beta-Ga$_{2}$O$_{3}$ (1 0 0) (t$_{film}$ = 17.7 Å) was studied in RPBE+D3, where its E$_{vac}$ − E$_{VBM}$ equals 6.8 eV. orthorhombic CoPt$_{2}$Ni (space group Cmmm) was studied in PET-OMat-S (machine-learned potential), where its volume equals 13 Å^3/atom. Within GGA-PBE, the (10-10) surface of K2PtF6 (space group P-3m1) (5.1 Å film) is found to have a specific surface energy of 0.2 J/m^2. Within PET-OMat-S (machine-learned potential), monoclinic Al$_{4}$In$_{2}$As$_{5}$P (space group Cm) is found to have a ΔH$_{f}$ of -0.4 eV/atom.